At the r2SCAN+D4 level, the (100) facet of ordered Cd0.2Hg0.8Se0.4Te0.6 [I-4m2] (6.8 Å slab) shows an EA of 4.5 eV.

At the SCAN+rVV10 level, an atomically thin sheet of Sb2SSeTe [Cm] (1L) (remark: doubtful) shows an EA of 4.9 eV.

At the hybrid DFT (HSE06) level, the (100) facet of ordered In0.2Ga0.8As0.2Sb0.8 [Imm2] (8.7 Å slab) shows an EA of 3.7 eV.

According to rSCAN, the (010) facet of Al4CO4 [Cmc2_1] (8.6 Å slab) has an EA of 4.9 eV.

According to hybrid DFT (HSE06), a (101) thin film of CaCl2 (approximately 14 Å thick, with F on the outermost Cl sites) has an EA of 0.9 eV.

According to HISS, an atomically thin sheet of WSSe [Pnma] (1L) has an EA of 3.7 eV.

According to mTASK, the (010) facet of AlAuS2 [P2/c] (3.5 Å slab) has an EA of 2.6 eV.

At the HISS level, an atomically thin sheet of TlMoOI4 [C2] (2 monolayers) (remark: not the ground state) shows an EA of 5.0 eV.